First-principles data

Task: estimate the PET-MAD-S 1.6+D3(BJ) (machine-learned potential) result for CS2 in P42/mnm (at 3 GPa).
Answer: lowest optical phonon at the zone centre (negative if imaginary) 101.6 cm⁻¹

Q: What does DFT-PBEsol give for AuAg2SnBi intermetallic in P3m1, no. 156?
A: The lowest optical phonon at the zone centre (negative if imaginary) is 62.91 cm⁻¹, the reflectance at 589 nm is 80.19 %, the refractive index at 589 nm is 1.640, the extinction coefficient at 589 nm is 5.113, the refractive index at 193 nm is 0.732 and the extinction coefficient at 193 nm is 1.700.